Task: estimate the r²SCAN result for LaNi$_{5}$P$_{2}$ (space group Immm).
Answer: average Bader volume of La 19.3 Å³, average Bader volume of Ni 12.1 Å³ and average Bader volume of P 14.3 Å³

Task: estimate the r2SCAN shifted to the HSE06 gap result for Rb3CmO4 (space group P2/c).
Answer: n(589 nm) at 19° from c 1.63, n(589 nm) at 38° from the a axis 2.12 and refractive index n$_{b}$ at 589 nm 2.17